First-principles data

Within HSE06, an Si vacancy containing added H near the interface of HfO₂ with the (001) face of Si (3.1 Å into the Si from interface 1, the upper (001) face of Si against HfO2) (remark: one site in one model; includes a wider rearrangement of the stack; its rebonding leaves an atom further out short of a bond; the passivant doesn't stay bonded at the defect; its depth differs with its charge; not checked against measurements) is found to have a binding energy (positive if bound) relative to interstitial H 7.9 Å into the Si (Fermi level at the VBM of Si) of 1.92 eV and a binding energy (positive if bound) relative to interstitial H 7.9 Å into the Si (Fermi level at mid-gap of Si) of 1.92 eV.